Calculated properties

Task: estimate the r2SCAN+rVV10 result for the reaction BH3(g) → BH2* + H* (dissociative adsorption) at the two atoms of one dimer (bare Si and bare Si) on clean Si(001)-2×1 (2.36 nm² cell) (remark: this method missed its lab check on barriers).
Answer: activation barrier from the adsorbed state 0.08 eV, E$_{TS}$ relative to separated reactants -2.11 eV and ΔE‡_rev 0.03 eV

Task: estimate the GGA-PBEsol result for the band of the Si-N stretch of NH2 bonded to Hf and Si (mixed with the motion of the slab's own bonds; one mode per cell) at the reacting site after the step N-H* + Hf(NEtMe)4 → N-Hf(NEtMe)3* + HNEtMe on (0001)-oriented β-Si$_{3}$N$_{4}$ with 6.0 NH$_{2}$ and 6.0 NH surface species per nm² (in-plane cell area of 1.5 nm²) (remark: not checked against measurements; the product may have lower forms).
Answer: absolute IR intensity A per cell (E-field perpendicular to the surface) 75 km/mol